Computed values

With PET-OMat-S+D3(BJ) (machine-learned potential), we obtain for P substituting for S (site 4 of 7) in W₂Mo₂S₇Se [Cm, No. 8] (1 in 14) an energy of substitution of 1.49 eV. With GGA-PBEsol, we obtain for the (010) face of LiC [Immm, No. 71] (21.7 Å film) an ionisation energy of 6.21 eV. Calculations on Cd substituting for In (site 4 of 4) in a sheet of ordered InSe₀.₇₅S₀.₂₅ (6.25% Cd) with GGA-PBEsol yield a thickness d from the bottommost to the topmost atom of 5.412 Å, a mean dopant–neighbour distance over the 4 closest atoms of 2.663 Å and a change in the in-plane area per atom of 1.206 %. With GGA-PBE, we obtain for HfZr₂Ta₃N₆ [P6̄2m, No. 189] an E_form of -1.35 eV per atom. With MACE-MPA-0+D3(BJ) (machine-learned potential), we obtain for In2Al3Ga5N10 [Pm] a cell volume per atom of 9.7 Å³ per atom. With GGA-PBEsol, we obtain for Pb substituting for In in In2PAs [P-4m2] (12.5% Pb) a cell parameter a of 4.268 Å, a unit cell dimension c of 6.037 Å, a mean dopant–neighbour distance over the 4 closest atoms of 2.712 Å and a relative change in volume per atom of 2.878 %. Calculations on the neutral Se vacancy (site 2 of 3) in ordered NbS₀.₅Se₁.₅ [P6̄m2, No. 187] (36-atom cell) with PBE+D3(BJ) (remark: doubtful) yield a density of states N(E) averaged over approximately EF ± 0.4 eV of 0.690 states/eV per atom. With PBE+D3(BJ), we obtain for VTaSe₄ [P6̄m2, No. 187] a density of states N(E) averaged over approximately EF ± 0.4 eV of 0.533 states/eV per atom, a spin polarisation in the vicinity of the Fermi level of -12.15 % and a largest single-site spin moment (m_max) of 0.924 Bohr magnetons. Calculations on HfZrS₃Se [P3m1, No. 156] with HSE06@PBE yield a theoretical maximum gap around the Fermi energy of 1.412 eV and a theoretical energy gap between occupied and unoccupied states of 1.412 eV. With GGA-PBEsol, we obtain for the (010) face of ordered Ga₀.₅Al₀.₅N [Cm, No. 8] (7.9 Å film) a surface formation energy of 2.15 J/m2. Calculations on the (100) face of Zn₂CdO₃ [Cmc2₁, No. 36] (15.4 Å film) with GGA-PBE yield a surface formation energy of 0.84 J/m2. Calculations on PdPtGeSi [Pmn2₁, No. 31] with GGA-PBE yield a density of states N(E) averaged over approximately EF ± 0.4 eV of 0.271 states/eV per atom. With PW91, we obtain for InGaAlSb3 [P3m1] a theoretical energy band gap of 0.00 eV. Calculations on the (010) face of HfVSi₄ [Amm2, No. 38] (7.1 Å film) with vdW-DF-C09 yield a vacuum work function of 4.43 eV. With r²SCAN, we obtain for neutral interstitial O in Si₂GeN₄ [P2₁/m, No. 11] (28-atom cell, from the pure elements) (remark: doubtful: it includes the strain energy of another functional's geometry) a formation energy of 1.48 eV. Calculations on a nanosheet of BiSbTe₃ [P2/m, No. 10] (1 layer) with PBE0@PBE yield an electron affinity of 3.81 eV.